According to LDA, SnZrBa₂O₆ (P4/mmm, no. 123) has an electron effective mass of 0.32 m_e.